Calculated properties

Calculations on Ca2Ti3O8 (C2/m) with DFT (r2SCAN) yield an average vibrational frequency of the calcium atoms of 227 1/cm, an average vibrational frequency of the titanium atoms of 292 1/cm and an average vibrational frequency of the oxygen atoms of 437 1/cm.
Calculations on manganese hexafluorosilicate (R3̄) with r²SCAN+U yield an average vibrational frequency of the manganese atoms of 198 1/cm, an average vibrational frequency of the silicon atoms of 565 1/cm and an average vibrational frequency of the fluorine atoms of 354 1/cm.
With DFT (r2SCAN), we obtain for CuGd₂KS₄ (Cmcm) an average vibrational frequency of the potassium atoms of 116 1/cm, an average vibrational frequency of the gadolinium atoms of 108 1/cm, an average vibrational frequency of the copper atoms of 118 1/cm and an average vibrational frequency of the sulfur atoms of 230 1/cm.
With r²SCAN+rVV10, we obtain for CsGa3S5 (P21/c) an average vibrational frequency of the cesium atoms of 53 1/cm, an average vibrational frequency of the gallium atoms of 184 1/cm and an average vibrational frequency of the sulfur atoms of 252 1/cm.
With DFT (r2SCAN), we obtain for Sr2HoSbO6 (P21/c) an average vibrational frequency of the strontium atoms of 130 1/cm, an average vibrational frequency of the holmium atoms of 153 1/cm, an average vibrational frequency of the antimony atoms of 251 1/cm and an average vibrational frequency of the oxygen atoms of 405 1/cm.
With DFT (r2SCAN), we obtain for AgHg2PO4 (Pbam) an average vibrational frequency of the silver atoms of 92 1/cm, an average vibrational frequency of the mercury atoms of 84 1/cm, an average vibrational frequency of the phosphorus atoms of 613 1/cm and an average vibrational frequency of the oxygen atoms of 475 1/cm.
Calculations on SrSi6N8 (Imm2) with DFT (r2SCAN) yield an average vibrational frequency of the strontium atoms of 88 1/cm, an average vibrational frequency of the silicon atoms of 526 1/cm and an average vibrational frequency of the nitrogen atoms of 646 1/cm.
Calculations on Mo₂Sm₂O₇ (I4₁/a) with r²SCAN+U yield an average vibrational frequency of the samarium atoms of 124 1/cm, an average vibrational frequency of the molybdenum atoms of 239 1/cm and an average vibrational frequency of the oxygen atoms of 420 1/cm.
With r²SCAN+U, we obtain for Ti₂GdO₅ (Pbam) an average vibrational frequency of the gadolinium atoms of 120 1/cm, an average vibrational frequency of the titanium atoms of 324 1/cm and an average vibrational frequency of the oxygen atoms of 420 1/cm.
With DFT (r2SCAN), we obtain for SnRb₄O₄ (P1̄) an average vibrational frequency of the rubidium atoms of 84 1/cm, an average vibrational frequency of the tin atoms of 188 1/cm and an average vibrational frequency of the oxygen atoms of 329 1/cm.
Calculations on lead fluoride sulfate (C2/c) with DFT (r2SCAN) yield an average vibrational frequency of the lead atoms of 72 1/cm, an average vibrational frequency of the sulfur atoms of 664 1/cm, an average vibrational frequency of the oxygen atoms of 479 1/cm and an average vibrational frequency of the fluorine atoms of 200 1/cm.
With r²SCAN+rVV10, we obtain for P-copper tungsten sulfide an average vibrational frequency of the copper atoms of 146 1/cm, an average vibrational frequency of the tungsten atoms of 169 1/cm and an average vibrational frequency of the sulfur atoms of 278 1/cm.
With r²SCAN+rVV10, we obtain for InCuBaSe₃ (Cmcm) an average vibrational frequency of the barium atoms of 81 1/cm, an average vibrational frequency of the copper atoms of 110 1/cm, an average vibrational frequency of the indium atoms of 102 1/cm and an average vibrational frequency of the selenium atoms of 127 1/cm.
With DFT (r2SCAN), we obtain for Mg₂Te₃O₈ (C2/c) an average vibrational frequency of the magnesium atoms of 311 1/cm, an average vibrational frequency of the tellurium atoms of 184 1/cm and an average vibrational frequency of the oxygen atoms of 437 1/cm.
With DFT (r2SCAN), we obtain for BiGeSbO₆ (P3̄1c) an average vibrational frequency of the bismuth atoms of 92 1/cm, an average vibrational frequency of the germanium atoms of 277 1/cm, an average vibrational frequency of the antimony atoms of 241 1/cm and an average vibrational frequency of the oxygen atoms of 457 1/cm.
Calculations on KPrS2 (R-3m) with r²SCAN+rVV10 yield an average vibrational frequency of the potassium atoms of 125 1/cm, an average vibrational frequency of the praseodymium atoms of 112 1/cm and an average vibrational frequency of the sulfur atoms of 209 1/cm.
With r²SCAN+U+rVV10, we obtain for VB₂F₈ (C2/m) an average vibrational frequency of the vanadium atoms of 236 1/cm, an average vibrational frequency of the boron atoms of 898 1/cm and an average vibrational frequency of the fluorine atoms of 374 1/cm.
With DFT (r2SCAN), we obtain for Sc₃Se₂S₂ (C2/m) an average vibrational frequency of the scandium atoms of 198 1/cm, an average vibrational frequency of the selenium atoms of 150 1/cm and an average vibrational frequency of the sulfur atoms of 252 1/cm.
Calculations on V₂CrKO₇ (P2/c) with r²SCAN+U yield an average vibrational frequency of the potassium atoms of 109 1/cm, an average vibrational frequency of the chromium atoms of 313 1/cm, an average vibrational frequency of the vanadium atoms of 366 1/cm and an average vibrational frequency of the oxygen atoms of 462 1/cm.
With DFT (r2SCAN), we obtain for α-cristobalite SiO2 (P41212) an average vibrational frequency of the silicon atoms of 611 1/cm and an average vibrational frequency of the oxygen atoms of 543 1/cm.
Calculations on PtAgSr₃O₆ (R3̄c) with DFT (r2SCAN) yield an average phonon frequency of 267 1/cm, an equivalent Debye temperature for the first phonon frequency moment of 511 K, a width of the largest phonon bandgap of 118 1/cm, a zero-point vibrational energy of 49.6 meV/atom and a specific isochoric heat capacity cv at T = 298 K of 0.351 J/g·K.
With r²SCAN+U, we obtain for VSrO₃ (I4/mcm) an average vibrational frequency of the strontium atoms of 131 1/cm, an average vibrational frequency of the vanadium atoms of 305 1/cm and an average vibrational frequency of the oxygen atoms of 389 1/cm.
Calculations on CsCrC₂O₆ (R3̄) with r²SCAN+U yield an average vibrational frequency of the cesium atoms of 64 1/cm, an average vibrational frequency of the chromium atoms of 309 1/cm, an average vibrational frequency of the carbon atoms of 1005 1/cm and an average vibrational frequency of the oxygen atoms of 531 1/cm.
Calculations on Mn3Al10 (P63/mmc) with DFT (r2SCAN) yield an average vibrational frequency of the manganese atoms of 231 1/cm and an average vibrational frequency of the aluminum atoms of 255 1/cm.
With r²SCAN+rVV10, we obtain for AgCuAl2Te4 (I-4) an average vibrational frequency of the silver atoms of 85 1/cm, an average vibrational frequency of the copper atoms of 118 1/cm, an average vibrational frequency of the aluminum atoms of 280 1/cm and an average vibrational frequency of the tellurium atoms of 113 1/cm.
Calculations on Li₃GdB₂O₆ (P2₁/c) with DFT (r2SCAN) yield an average vibrational frequency of the lithium atoms of 429 1/cm, an average vibrational frequency of the gadolinium atoms of 138 1/cm, an average vibrational frequency of the boron atoms of 900 1/cm and an average vibrational frequency of the oxygen atoms of 484 1/cm.
Calculations on La2Mn2O3Se2 (I4/mmm) with DFT (r2SCAN) yield an average vibrational frequency of the lanthanum atoms of 132 1/cm, an average vibrational frequency of the manganese atoms of 151 1/cm, an average vibrational frequency of the oxygen atoms of 358 1/cm and an average vibrational frequency of the selenium atoms of 124 1/cm.
With r²SCAN+rVV10, we obtain for AlGaCaSe₄ (P4/nbm) an average vibrational frequency of the calcium atoms of 127 1/cm, an average vibrational frequency of the gallium atoms of 186 1/cm, an average vibrational frequency of the aluminum atoms of 304 1/cm and an average vibrational frequency of the selenium atoms of 144 1/cm.
Calculations on CuSnN₂H₁₂O₆ (P1̄) with r²SCAN+rVV10 yield an average vibrational frequency of the nitrogen atoms of 593 1/cm, an average vibrational frequency of the hydrogen atoms of 1709 1/cm, an average vibrational frequency of the copper atoms of 193 1/cm, an average vibrational frequency of the tin atoms of 195 1/cm and an average vibrational frequency of the oxygen atoms of 412 1/cm.
With DFT (r2SCAN), we obtain for MgBeS2 (I-42d) an average vibrational frequency of the magnesium atoms of 267 1/cm, an average vibrational frequency of the beryllium atoms of 468 1/cm and an average vibrational frequency of the sulfur atoms of 264 1/cm.
With DFT (r2SCAN), we obtain for LiBr·H₂O (Cmcm) an average vibrational frequency of the lithium atoms of 264 1/cm, an average vibrational frequency of the oxygen atoms of 389 1/cm, an average vibrational frequency of the hydrogen atoms of 1651 1/cm and an average vibrational frequency of the bromine atoms of 85 1/cm.
With DFT (r2SCAN), we obtain for AgCrHfS4 (Cm) an average vibrational frequency of the silver atoms of 59 1/cm, an average vibrational frequency of the chromium atoms of 215 1/cm, an average vibrational frequency of the hafnium atoms of 106 1/cm and an average vibrational frequency of the sulfur atoms of 256 1/cm.